Simulation summary

## alpha-alumina, C–F complex (C_Al–F_O), charge +3, spin 1/2, about C1 symmetry, nucleus: F with 2 Al at 1.86 to 1.87 Å, part of the defect, 2.78 Å from the atom with the most spin
DFT-HSE06 results
Voronoi spin population of the atom: -0.001 electrons

## Al(CH3)3 adsorbed on Ru(0001) precovered with 9.8 O per nm², 1.02 nm² cell
optB88-vdW//rev-vdW-DF2 results
remark: the same calculation in rev-vdW-DF2 missed its lab check on clean surfaces; an adsorbed state may be short-lived
adsorbate binding energy (negative = attractive): -1.39 eV
coverage-induced change in adsorption energy from the clean surface (positive if weaker): 0.35 eV

## a shorted capacitor of polar (Pca21) Hf0.5Zr0.5O2 (001) between Ti-ended TiN(111) electrodes, 8 cation planes thick, ordered alloy, at -1% biaxial strain, rock-salt TiN strained to fit the film, abrupt single-domain model, polarization counted from cubic fluorite
TASK on r2SCAN+rVV10 geometries results
remark: the same calculation in r2SCAN+rVV10 missed its lab check; includes any change in the interface's bonding
n-type Schottky barrier for P away from the electrode relative to P toward it: 0.02 eV

## diamond-cubic germanium [Fd-3m, cubic], Al–As complex (Al_Ge–As_Ge), ground-state structure at each charge state q
DD-r2SCAN results
lowest principal value of the force dipole tensor at defect charge q = 0 (positive when it dilates the crystal): 0.9 eV
intermediate eigenvalue of the elastic dipole tensor in charge state 0 (positive for lattice expansion): 1.5 eV
largest principal value of the elastic dipole tensor in charge state 0 (positive for lattice expansion): 1.5 eV

## gaseous Pd(OAc), name: (acetato)palladium
binary-encounter-Bethe (BEB) theory on G0W0 levels//ωB97X-D3(BJ) results
remark: not checked against measurements
Maxwellian electron-impact ionization rate coefficient at Te = 2 eV: 4.5e-16 m³/s
Maxwellian electron-impact ionization rate coefficient at Te = 3 eV: 3.4e-15 m³/s
Maxwellian electron-impact ionization rate coefficient at Te = 5 eV: 2.1e-14 m³/s
Maxwellian electron-impact ionization rate coefficient at Te = 10 eV: 1e-13 m³/s

## Mo(NH3)(PF3)3* → Mo(PF3)3* + NH3* on the Mo/N-terminated β-Mo2N(001) surface
r2SCAN+rVV10//rev-vdW-DF2 results
remark: this method puts whole depositions too far uphill; the program warned about an electronic state
reaction energy for separately adsorbed reactants and products: -0.39 eV

## InGaZnO4 in a low-density amorphous state at 5.24 g/cm³, O atom (neighbours Zn at 1.92 Å (which has 4 O), In at 2.07 Å (4 O), In at 2.12 Å (4 O); 1.87 Å from the defect) at an O vacancy (charge +2; the missing O was bonded to 1 In, 1 Ga and 1 Zn; nearest metals Zn at 1.8 Å, In at 2.3 Å, Ga at 2.5 Å, Ga at 3.5 Å and In at 4.0 Å)
HSE06 ΔSCF on r2SCAN geometries results
remark: not checked against measurements; a learned potential made the glass; includes a lasting rearrangement of the glass; without the cell's charged background, about 0.2 eV higher per unit of positive charge
core-electron binding energy shift ΔCEBE of O 1s from the O mean in the defect-free film: 0.29 eV

## a-InGaZnO (In:Ga:Zn = 2:3:1), O atom (bonded to 2 In and 2 Zn; 3.28 Å from the defect) at an O vacancy with one H 2.9 Å away (charge -1; as H on metal; the missing O was bonded to 1 In and 2 Ga; the metals nearest to the vacant site are Ga at 1.4 Å, Ga at 1.6 Å, In at 2.2 Å, Ga at 2.8 Å and Ga at 3.5 Å)
HSE06 on r2SCAN geometries results
remark: such values missed their lab check; a learned potential made the glass; metals trap two of the electrons, and in HSE06 such forms are almost never as stable as charge +1
¹⁷O C_Q: 2.81 MHz

## bare Ta(110), etch step CF4(g) → CF (on 3 Ta) + 3 F (each on 3 Ta) (CF4 breaking its C-F bond), 1.23 nm² cell
r2SCAN+rVV10 results
Bader charge on the reacting Ta atom in the transition state: 0.06 e
Bader charge on the reacting C atom in the transition state: 2.38 e
Bader charge on the reacting F atom in the transition state: -0.70 e

## MgZnO2 (Pmc21) with Nb on 12.5% of the Zn sites (2.6×10²¹ cm⁻³), ordered alloy, periodic array of neutral dopants, at the undoped r2SCAN lattice, site symmetry m, no spin-orbit coupling
HSE06 on r2SCAN geometries results
remark: not checked against measurements; the host is distorted throughout the cell; another form is close in energy, and other methods may prefer it
theoretical gap between occupied and unoccupied bands of the doped supercell at the sampled k-points: 1.760 eV

## Al2AsSb [P-4m2, tetragonal], Ba at the Al position, chemically ordered alloy, elemental reservoirs (Δμi = 0 for all species)
r2SCAN+rVV10 with HSE06 band edges results
remark: not converged with the cell's size; not checked against measurements
defect formation energy at mid-gap: 1.08 eV
q minimizing the formation energy E_f(q) at EF = Eg/2 above the VBM: 0.00 e

## zinc-blende InP [F-43m], Zr on In's site next to a vacancy of In, in the lowest form on its migration path
DFT-r2SCAN results
remark: this method missed its lab check
relaxation volume for q = -2, EF at the VBM: -17.3 Å3
charge-state -2 relaxation volume, Fermi level pinned to the conduction band edge: -44.7 Å3

## association complex formed by Sn(C2H5)Cl3 and Zn(C2H5)2 in the gas phase before they exchange ligands to yield Sn(C2H5)2Cl2 and Zn(C2H5)Cl, S = 0
PBE0-D3(BJ)//ωB97X-D3(BJ) results
remark: not checked against measurements
enthalpy minus the summed enthalpies of the isolated reactants, all at 298 K: -23.2 kJ/mol

## clean (110) facet of RuAl, ordered monolayer of the alcohol C18H38O (R-OH → RO* + ½ H2, R = octadecyl), Γ = 3.99 molecules nm⁻², 1/cell
optB88-vdW on rev-vdW-DF2 geometries results
remark: not checked against measurements; r2SCAN+rVV10's magnetism here may be an artefact; noisy by about 0.05 eV
work function Φ of the uncoated substrate: 4.91 eV

## the gas-phase dissociative electron attachment e⁻ + ZrCl4(NH3) → ZrCl3(NH3)⁻ + Cl
CCSD(T)//ωB97X-D3(BJ) results
remark: not checked against measurements
thermodynamic threshold (T = 0 K): 3.76 eV

## adlayer of P(CH3)3 on Al/Cu-terminated η2-CuAl(001) (axes b < c < a), slab cell with a surface area of 1.23 nm²
optB88-vdW//rev-vdW-DF2 results
remark: not checked against measurements
mean energy of adsorption per adsorbed species at 0.8 nm⁻² (more negative = stronger binding, zero = unbound): -1.42 eV
mean energy of adsorption per adsorbed species at 1.6 nm⁻² (more negative = stronger binding, zero = unbound): -1.40 eV
mean energy of adsorption per adsorbed species at 2.4 nm⁻² (more negative = stronger binding, zero = unbound): -1.32 eV
mean energy of adsorption per adsorbed species at 3.2 nm⁻² (more negative = stronger binding, zero = unbound): -1.12 eV

## cyclo[CH(CH2CH3)CH2CH2CH2CH2]* → cyclo[C(CH2CH3)CH2CH2CH2CH2]* + H* on the Al-terminated (10-11) surface of Ni2Al3
harmonic transition-state theory on RPBE//rev-vdW-DF2 results
remark: the reactant is unbound in this method, so this means little
lg(k_fwd/s⁻¹) at 200 °C: -5.9
lg(k_fwd/s⁻¹) at 300 °C: -2.7
lg(k_fwd/s⁻¹) at 400 °C: -0.5

## HF-modified H-Si(110) (originally one H on each top Si, 0.8 HF/nm² added), recoil ejection of H from the surface, H recoil perpendicular to and away from the surface, site 1.14 Å below the outermost atom, 1 H–Si surface bond, cell area 1.25 nm², 0 K
DFT-r2SCAN results
remark: this method missed its lab check on differences between elements' cohesive energies
vertical dissociation energy for removing a neutral hydrogen atom at fixed geometry: 3.69 eV

## silicon cluster Si(SiH3)F2-H: Si-H cleavage by aqueous HF2⁻ with NH4⁺, reactants plus 3 explicit H2O, preformed etchant complex conc. 1 M, associative mechanism
ωB97M-V/SMD//B3LYP-D4 results
remark: this method missed its lab check; no saddle was found, so a constrained structure stands in for it
Gibbs free energy of the first transition state (Si-F bond formation) relative to the separated reactants at 25 °C: 31.0 kJ/mol

## gas-phase ion-pair formation e⁻ + MgCp(SiMe3) → Mg(SiMe3)⁺ + Cp⁻ + e⁻
PBE0-D3(BJ)//ωB97X-D3(BJ) results
remark: not checked against measurements
thermodynamic threshold (T = 0 K): 7.56 eV

## non-crystalline In-Ga oxide of metal composition In:Ga = 2:1, O atom (neighbours Ga at 1.88 Å (which has 4 O), Ga at 1.91 Å (4 O), In at 2.30 Å (6 O), In at 2.34 Å (6 O); 3.99 Å from the defect) at an O vacancy holding one H (charge +1; as H on metal; the missing O was bonded to 3 In and 1 Ga; nearest metals In at 2.2 Å, In at 2.2 Å, In at 2.2 Å, Ga at 2.3 Å and Ga at 4.0 Å)
LAK on r2SCAN geometries results
remark: such values missed their lab check; a learned potential made the glass
¹⁷O C_Q: -3.85 MHz
asymmetry ηQ of the quadrupole coupling tensor: 0.22

## a free-standing (010) film of 6 cation layers cut from polar orthorhombic (Pca21) Hf0.5Zr0.5O2, polar axis c, Hf and Zr in alternate planes, 2×1 cell, bare, doped with 1 Ge for Hf per 53 Å² cell, dopants in the second cation layer
r2SCAN+rVV10 results
remark: not checked against measurements
solution energy E_sol of Ge from rutile-type GeO2, with release of monoclinic HfO2: -0.122 eV per Ge
Δ(E_vac,near − E_vac,far) on doping (faces near to and far from the dopants): 0.16 eV

## clean Cu(100), surface Cu atom (bonded to 8 Cu, and to Cl of the adsorbate; 0.1 Å above the adsorbate-free surface's top heavy atom; one of 6 alike) beside reacted SiCl4 (split into Cl3Si (on Cu) and Cl (on Cu)), adsorbed at a surface density of 0.99 × 10¹⁴ per cm²
r2SCAN+rVV10 results
remark: other products may be lower
shortest Cu-Cu bond distance: 2.52 Å
longest Cu–Cu bond length: 2.56 Å
copper–chlorine bond distance to the adsorbate: 2.53 Å

## clean Mo(110), Hf atom (bonded to 4 O, and to Mo of the surface) of intact adsorbed Hf(OiPr)4, adsorbed at a surface density of 0.65 × 10¹⁴ per cm²
r2SCAN+rVV10 results
shortest Hf–O bond length: 1.93 Å
maximum Hf–O bond length: 2.15 Å
d(Hf–Mo_surf): 2.83 Å
vertical distance above the highest heavy atom of the adsorbate-free surface: 2.5 Å